Computed values

At the r2SCAN ΔSCF level, an In atom (neighbours O at 2.12, 2.17, 2.19, 2.24, 2.24 and 2.25 Å; nearest metal In at 3.19 Å; 2.73 Å from the defect) at interstitial H (charge +1; as a hydroxyl; nearest metals In at 2.7 Å, In at 2.7 Å, Ga at 2.9 Å, In at 3.6 Å and Ga at 4.0 Å) in amorphous InGaZnO4 of low density (5.53 g/cm³) (remark: not checked against measurements; a learned potential made the glass; without the cell's charged background, about 0.2 eV higher per unit of positive charge) shows a core-level In 3d binding-energy shift (relative to its element's mean in the defect-free film) of 0.14 eV.